With DFT (r2SCAN), we obtain for an O atom (bonded to 2 In and 2 Zn; 2.70 Å from the defect) at an O vacancy holding one H (charge -1; as H on metal; the missing O was bonded to 2 In and 1 Ga; nearest metals In at 1.6 Å, In at 2.0 Å, In at 2.9 Å, In at 3.5 Å and Ga at 3.5 Å) in amorphous InGaZnO4 of low density (5.24 g/cm³) (remark: not checked against measurements; a learned potential made the glass; metals trap two of the electrons, and in HSE06 such forms are almost never as stable as charge +1; without the cell's charged background, about 0.2 eV higher per unit of positive charge; with the core hole its sign may differ) an O 1s XPS binding energy shift (initial-state approximation) referenced to the mean of all O sites in the defect-free film of -0.11 eV and an O 1s binding energy shift without final-state effects, relative to the same atom in the absence of the defect of 0.13 eV.
Calculations on an O atom (bonded to 1 In, 1 Ga and 1 Zn; 2.97 Å from the defect) at an O vacancy holding one H (charge -1; as H on metal; the missing O was bonded to 1 In and 2 Ga; nearest metals Ga at 1.8 Å, In at 2.1 Å, Ga at 2.7 Å, In at 3.2 Å and Zn at 3.3 Å) in amorphous multicomponent oxide with In, Ga and Zn cations in a mole ratio of 2:1:1 with DFT (r2SCAN) (remark: not checked against measurements; a learned potential made the glass; it may ionize in a larger cell; metals trap two of the electrons, and in HSE06 such forms are almost never as stable as charge +1; includes a lasting rearrangement of the glass; without the cell's charged background, about 0.2 eV higher per unit of positive charge; with the core hole its sign may differ) yield an O 1s XPS binding energy shift (initial-state approximation) referenced to the mean of all O sites in the defect-free film of 0.28 eV and an O 1s binding energy shift without final-state effects, relative to the same atom in the absence of the defect of 0.16 eV.
With DFT (r2SCAN), we obtain for an O atom (bonded to 1 In, 1 Ga and 1 Zn; 2.66 Å from the defect) at an O vacancy holding one H (charge +1; as H on metal; the missing O was bonded to 3 In and 1 Ga; nearest metals In at 1.9 Å, In at 2.5 Å, In at 2.6 Å, Ga at 2.7 Å and Zn at 3.0 Å) in amorphous multicomponent oxide with In, Ga and Zn cations in a mole ratio of 1:2:1 (remark: not checked against measurements; a learned potential made the glass; includes a lasting rearrangement of the glass; without the cell's charged background, about 0.2 eV higher per unit of positive charge; with the core hole its sign may differ) an O 1s XPS binding energy shift (initial-state approximation) referenced to the mean of all O sites in the defect-free film of 0.08 eV and an O 1s binding energy shift without final-state effects, relative to the same atom in the absence of the defect of 0.47 eV.
With DFT (r2SCAN), we obtain for an O atom (bonded to 3 In and 1 Zn; 3.95 Å from the defect) at an O vacancy holding one H (charge +1; as H on metal; the missing O was bonded to 2 In, 1 Ga and 1 Zn; nearest metals In at 2.0 Å, In at 2.2 Å, Ga at 2.3 Å, Zn at 2.9 Å and Ga at 3.3 Å) in amorphous multicomponent oxide with In, Ga and Zn cations in a mole ratio of 3:1:2 (remark: not checked against measurements; a learned potential made the glass; without the cell's charged background, about 0.2 eV higher per unit of positive charge; with the core hole its sign may differ) an O 1s XPS binding energy shift (initial-state approximation) referenced to the mean of all O sites in the defect-free film of 0.03 eV and an O 1s binding energy shift without final-state effects, relative to the same atom in the absence of the defect of -0.07 eV.
With DFT (r2SCAN), we obtain for an O atom (bonded to 2 In and 1 Ga; 2.86 Å from the defect) at an O vacancy holding one H (charge +1; as H on metal; the missing O was bonded to 3 In and 1 Ga; nearest metals Ga at 1.7 Å, In at 2.3 Å, In at 2.6 Å, In at 2.7 Å and In at 3.3 Å) in amorphous multicomponent oxide with In, Ga and Zn cations in a mole ratio of 3:1:1 (remark: not checked against measurements; a learned potential made the glass; without the cell's charged background, about 0.2 eV higher per unit of positive charge; with the core hole its sign may differ) an O 1s XPS binding energy shift (initial-state approximation) referenced to the mean of all O sites in the defect-free film of -0.20 eV and an O 1s binding energy shift without final-state effects, relative to the same atom in the absence of the defect of -0.12 eV.
Calculations on an O atom (bonded to 1 In, 1 Ga and 1 Zn; 2.91 Å from the defect) at interstitial H (charge -1; as a hydroxyl; nearest metals Zn at 2.6 Å, Zn at 2.6 Å, Ga at 2.6 Å, Ga at 2.6 Å and In at 2.9 Å) in amorphous multicomponent oxide with In, Ga and Zn cations in a mole ratio of 1:1:2 with DFT (r2SCAN) (remark: not checked against measurements; a learned potential made the glass; metals trap two of the electrons, and in HSE06 such forms are almost never as stable as charge +1; includes a lasting rearrangement of the glass; without the cell's charged background, about 0.2 eV higher per unit of positive charge; with the core hole its sign may differ) yield an O 1s XPS binding energy shift (initial-state approximation) referenced to the mean of all O sites in the defect-free film of -0.22 eV and an O 1s binding energy shift without final-state effects, relative to the same atom in the absence of the defect of -0.57 eV.